formula & case & theory & remark & shortest S-Ru distance from the solute [Å] & shortest S-C distance from the solute [Å] & Bader charge of the S solute [e] & Voronoi volume of the S solute [Å³] \\
\hline
S at the coincidence interface of Ru(0001) with two sheets of graphene & most stable site, solute coverage 1 atom/0.82 nm², coincidence of 13:16 surface cells, twist angle 13.9°, in-plane strain in graphene of -1% and -1% & r2SCAN+rVV10 & an idealized interface, with no sites tried inside the graphene & 2.37 & 3.21 & -0.59 & 14.8 \\